Computed values

Compound & System & Functional & Remark & Result \\
\hline
near-interface Si vacancy, SiO2 on relaxed (001) Si0.5Ge0.5 & 8.9 Å into Si0.5Ge0.5 from interface 2, local environment 2 Ge + 2 Si & HSE06 & one site in one model; this method missed its lab check & isotropic Si-29 hyperfine coupling constant of the atom with the largest spin density, charge state 0 -170.3 MHz \\
Au(111)/Al0.67Sc0.33N(0001)/Pt(111) capacitor, listed top to bottom, with wurtzite Al0.67Sc0.33N, short-circuited & 8 cation planes thick, ordered alloy with zigzag chains of the rarer cation, fcc Pt and fcc Au strained to fit the film, abrupt single-domain model & PBEsol on r2SCAN+rVV10 geometries & not checked against measurements; such voltages were far off in lab checks, mostly with the wrong sign & Vbi at D = 0 (top electron barrier minus bottom) -0.05 V \\
monoclinic O2Zr & interstitial F complexed with an Al-on-Zr substitution, charge -1, spin 1/2, about C1 symmetry, nucleus: Zr with 7 O at 2.09 to 2.29 Å and 1 F at 2.15 Å, 2.21 Å from the atom with the most spin & DD-PBE0 on HSE06 geometries & this charge is never the stable one; the isotropic part lacks core polarization & ⁹¹Zr dipolar hyperfine term T (A∥ = a_iso + 2T) 0.73 MHz \\
Co in place of Si at the coincidence-lattice heterointerface of C54 TiSi2(001) and Si-terminated 3C-SiC(111) & substituting at Si site lying 1.1 Å from the interface plane, 1 solute per 0.59 nm² of interface area, 3:7 surface unit-cell matching, 10.7° relative rotation, SiC strains 1.6% and 1%, a ≤ b ≤ c axis order & r2SCAN & not checked against measurements; an idealized interface, with no sites tried inside the SiC & solute binding energy relative to a substitutional site in bulk TiSi2, negative if bound -1.68 eV \\
aqueous conversion of [Hf(HPO4)(H2PO4)(OH)3(H2O)]²⁻ (distorted octahedral, singlet, ligand bound by 2 phosphoryl O, protonated at phosphoryl O ×3) to [Hf(H2PO4)2(OH)4]²⁻ (octahedral, singlet, ligand bound by 2 phosphoryl O, protonated at phosphoryl O ×4) & balanced by liquid water; ligand, in any protonation state: phosphate & PBE0-D3(BJ)/SMD//B3LYP-D4 with no outer waters & not checked against measurements & ΔG⦵ at 25 °C 6.1 kJ/mol \\
third transition state in the aqueous cleavage of the Zn-O bond of Zn(OH)(H2O)2-OZn(OH)(H2O)2 (a cluster model of an oxide of In, Ga, Zn or Sn, such as IGZO or ITO) by H2PO4⁻ & 3 further explicit waters, etchant at 1 mol/L, a path on which the metal first binds the new group; at this point: Zn-O breaks & B3LYP-D4/C-PCM & - & magnitude of the imaginary frequency ν‡ 51 cm⁻¹ \\
bottom Pt(111) / wurtzite Al0.67Sc0.33N (0001) / top W(110) capacitor at short circuit & 8 cation planes thick, ordered alloy with zigzag chains of the rarer cation, fcc Pt and bcc W strained to fit the film, abrupt single-domain model, at the top electrode & RPBE on r2SCAN+rVV10 geometries & the same calculation in r2SCAN+rVV10 missed its lab check; an electrode reconstructed; includes any change in the interface's bonding & change in electron barrier height on polarisation reversal (pointing away from the electrode minus towards it) -0.39 eV \\
a free-standing (100) film of 6 cation layers cut from polar orthorhombic (Pca21) Hf0.5Zr0.5O2 & polar axis c, Hf and Zr in alternate planes, 1×2 cell, bare, doped with 1 N for O and 1 F for O per 51 Å² cell, dopants in the middle layers & r2SCAN+rVV10 & not checked against measurements; the doped film is only metastable; its sign can depend on which middle layer the dopants took & change in vacuum level difference upon doping (initially higher-E_vac face minus initially lower-E_vac face) -0.43 eV \\
cleavage of the YCl3–O(THF) dative bond in gas-phase YCl3(thf), giving YCl3 + THF & thf: tetrahydrofuran & r2SCAN-D4//ωB97X-D3(BJ) & not checked against measurements & BDE(0 K) 1.56 eV \\
amidinate ligand transfer to the Co(0001) surface (AlH2(Me-amd)* → AlH2* + Me-amd*) & Me-amd: N,N'-dimethylacetamidinate & RPBE//rev-vdW-DF2 & only an estimate, as no saddle converged; a reactant or product has no intact minimum; further bonds break past the saddle & activation energy from the adsorbed reactant 1.86 eV; transition-state energy referenced to the vapor-phase reactant 1.37 eV \\
conversion of Mo(C6H6)2(g) + 2 SiH4(g) into MoSi2(s) + C6H6(g) + 3 C2H2(g) + 4 H2(g) & - & r2SCAN+rVV10//rev-vdW-DF2 & this method missed its lab check, putting depositions too far uphill & electronic energy change of the reaction, ΔE 4.16 eV; Gibbs free energy of reaction at 200 °C and 1 bar partial pressure of each gas 0.39 eV; Gibbs free energy of reaction at 300 °C and 1 bar partial pressure of each gas -0.32 eV; Gibbs free energy of reaction at 400 °C and 1 bar partial pressure of each gas -1.04 eV \\
MoH2Cp2 adsorbed on Mo(321) precovered with 10.8 H per nm² & 1.67 nm² surface supercell & rev-vdW-DF2 & an adsorbate's ring lies on the surface, and has nearly left its metal & d_min(Mo_ads-Mo_surf) 2.81 Å; nearest-neighbour C_ads–Mo_surf distance 2.16 Å; nearest-neighbour H_ads–Mo_surf distance 1.84 Å; d_max(C-C) within the adsorbate 1.52 Å; longest Mo–C bond in the adsorbed species 2.55 Å; longest Mo–H bond in the adsorbed species 1.83 Å \\
hydroxylated monoclinic HfO2(-111), with 2.3 terminal OH and 2.3 bridging OH per nm², after 3.1 exchanges per nm² of OH for Cl & one impact of a neutral 50 eV Ar atom, incident along the normal, aimed at a point 0.1 Å from the highest Hf atom, on a line that passes 1.87 Å from O at the top and 0.10 Å from Hf 1.0 Å below the top, slab at 0 K, depths below the host's highest atom, negative above it & r2SCAN molecular dynamics & the pseudopotentials make the closest collision's repulsion too high; one trajectory, not a mean & projectile depth after 24.6 fs -0.34 Å; projectile depth after 33.2 fs -0.89 Å; projectile depth after 39.6 fs -1.51 Å; projectile depth after 45.9 fs -2.12 Å; projectile depth after 52.3 fs -2.74 Å \\
P21/c-phase Hf0.5Zr0.5O2 with 6.25% of cation sites Gd, 3.12% of cation sites Ti and 1.56% of O sites vacant to compensate charge & zero stress, one Zr15Hf14Gd2TiO63 special quasirandom structure (SQS) & PBEsol & not checked against measurements & one third of the trace of the optical dielectric tensor 5.11 \\
aqueous conversion of [Mo(C2H4NO2)(OH)3(H2O)] (distorted octahedral, triplet, ligand bound by 1 amine N and 1 carboxyl O) to [MoO(C2H4NO2)(OH)(H2O)2] (octahedral, singlet, ligand bound by 1 amine N and 1 carboxyl O) & balanced by liquid water; ligand, in any protonation state: glycinate & PBE0-D3(BJ)/SMD//B3LYP-D4 with no outer waters & not checked against measurements & ΔG⦵ at 25 °C 29.7 kJ/mol \\
Si3N4 on the polar faces of GaN & N atom (bonded to 1 H at 1.02 Å and 2 Si at 1.71 to 1.75 Å; 3.2 Å from the defect's centre; 2.2 Å into the amorphous Si3N4 from the interface at the N face (000-1) of GaN) at an N vacancy (charge +3; 5.3 Å into the amorphous Si3N4 from the interface at the N face (000-1) of GaN) in a stack & PBEsol ΔSCF on HSE06 geometries & atoms' shifts narrowly missed their lab check; one small model of the interface; includes a wider rearrangement of the stack; includes this model's interface dipole & ΔEB(N 1s) with respect to the mean EB inside the GaN without the defect 0.97 eV; initial-state contribution to the N 1s core-level shift relative to the mean line position inside defect-free GaN 0.03 eV; core-hole relaxation part of the N 1s chemical shift with respect to the mean line inside the defect-free GaN 0.94 eV \\